Calculations on YIr3Si7 (R-3c) with r²SCAN yield an electronic DOS at the Fermi energy of 0.012 per eV per atom. Calculations on monoclinic C$_{8}$H$_{22}$I$_{6}$N$_{2}$Pb (P2$_{1}$/c) with r2SCAN+rVV10 shifted to the HSE06 gap yield a refractive index n$_{b}$ at 589 nm of 2.03, a refractive index at 589 nm at 18° to the c axis of 2.06 and a refractive index at 589 nm in a direction 20° from the a axis of 2.15. Calculations on triclinic C$_{18}$H$_{15}$N$_{5}$O (P$\bar{1}$) with r2SCAN+rVV10 shifted to the HSE06 gap yield a refractive index at 589 nm in a direction 19° from the a axis of 1.58, a refractive index n for 589 nm light polarised almost normal to the a–b plane of 2.11 and a refractive index at 589 nm for light polarized at 30° to b of 2.24. Calculations on Cl3ITi (#11) with r2SCAN+rVV10 shifted to the HSE06 gap yield a refractive index at 589 nm in a direction 32° from the a axis of 1.95, a refractive index n$_{b}$ at 589 nm of 1.98 and a refractive index at 589 nm at 32° to the c axis of 2.29.